Computed values

r2SCAN predicts that the titanium telluride Ti2Te (I4/mmm) has a heat of formation of -0.5 eV/atom.
optB86b-vdW predicts that Al5As4Sb (I-4m2) (remark: doubtful) has a CBM effective mass of 0.35 m_0.
optPBE-vdW predicts that the Co-In-Cu compound CoIn2Cu (P4/mmm) (remark: not the ground state) has an electronic DOS in a window of about ±0.2 eV centered on the Fermi energy of 0.406 states/eV per atom, an average vF of 5.711 10⁵ m/s, a spin polarization near the Fermi level of -14.64 % and a largest atomic spin magnetic moment of 0.745 μ_B.
LDA predicts that the thallium zirconium fluoride Tl2ZrF6 (P-3m1) (+1% equibiaxial strain in (0001)) has a calculated band-gap energy of 4.7 eV.
PBEsol predicts that Sc4AsSe3 (Cmmm) (+1% biaxial strain in the (001) plane) has a softest optical mode frequency at q = 0 (negative if unstable) of 83.06 cm⁻¹.
r2SCAN+SOC gives the Ba-Sr-Pd-Zn compound BaSrPdZn (R3m) an average volume per atom of 36 A^3/atom.
AM05 gives the calcium iron nitride Ca2FeN2 (C2/m) (remark: not the ground state) an electronic DOS in a window of about ±0.4 eV centered on the Fermi energy of 0.399 states/eV per atom, a spin polarization near the Fermi level of -1.20 % and a largest atomic spin magnetic moment of 1.521 μ_B.
PET-MAD-S 1.6+D3(BJ) (machine-learned potential) gives the barium strontium calcium sulfide Ba2SrCaS4 (P2/m) an average volume per atom of 29 A^3/atom.
MACE-MPA-0 (machine-learned potential) gives CaAg2GeSi (I4mm) an average volume per atom of 20 A^3/atom.
HSE06 predicts that MgInNO (Pmc2_1) has an average volume per atom of 14 A^3/atom.
rVV10 predicts that Sn2HfSiO6 (R3) (-2% biaxial strain in the (0001) plane) has a softest optical mode frequency at q = 0 (negative if unstable) of 112.0 cm⁻¹.
AM05 predicts that D022 WNi3 has an average volume per atom of 11 A^3/atom.
r2SCAN+SOC gives TaAu (Cmme) (at 10 GPa) an electronic DOS in a window of about ±0.2 eV centered on the Fermi energy of 0.657 states/eV per atom and an average vF of 5.021 10⁵ m/s.
HSE12s+SOC predicts that Ti3TaNb2W3Al3 (Cmm2) has an electronic DOS in a window of about ±0.4 eV centered on the Fermi energy of 0.412 states/eV per atom and a TiNbWAl–TiTaWAl mixing energy (P4mm endmembers as reference) of 0.610 meV atom⁻¹.
optB86b-vdW gives the vanadium silver carbide V2Ag2C (R-3m) an electronic DOS in a window of about ±0.2 eV centered on the Fermi energy of 0.751 states/eV per atom.
r2SCAN predicts that TaNbGe2Si2 (C2/m) has an average volume per atom of 15 A^3/atom.
HSEsol predicts that HfZrVN2 (R3m) has an average volume per atom of 12 A^3/atom.
GAM predicts that In5GaAs2P4 (C2) has a CBM effective mass of 0.04 m_0.
MACE-MPA-0+D3(BJ) (machine-learned potential) predicts that YSeI (Pmmn) (-3% equibiaxial strain in (001)) has an average volume per atom of 34 A^3/atom.
HSE06 predicts that the Ti-Pb compound Ti2Pb (Cmcm) (remark: doubtful: it relaxed to a cell whose proportions differ from the given one's by over 8%) has an electronic DOS in a window of about ±0.2 eV centered on the Fermi energy of 0.721 states/eV per atom, a G_Hill of 34.99 GPa, a Young's modulus (Voigt–Reuss–Hill average) of 95.08 GPa, a Hill-averaged Poisson ratio of 0.359, a speed of sound (longitudinal, polycrystalline) of 4.229 km s⁻¹ and a polycrystalline transverse sound velocity of 1.985 km s⁻¹.
PBEsol predicts that the cesium calcium oxide Cs2CaO2 (P-3m1) has a harmonic average of the effective mass of holes over crystal directions of 3.326 m_0, a G_Hill of 9.30 GPa, a Young's modulus (Voigt–Reuss–Hill average) of 24.16 GPa, an elastic stiffness c11 of 76.28 GPa and an elastic stiffness c12 of 25.16 GPa.
LDA gives In2Si2O7 (C2/m) a heat of formation of -2.6 eV/atom.
PBEsol gives Pb4Zn2Se5Te (P-3m1) (in the Pb4Cd2Se5Te lattice) an electronic DOS in a window of about ±0.4 eV centered on the Fermi energy of 0.089 states/eV per atom.
r2SCAN+D3(BJ) predicts that Na2Ga2SSe3 (R3m) has an electronic DOS in a window of about ±0.2 eV centered on the Fermi energy of 0.931 states/eV per atom.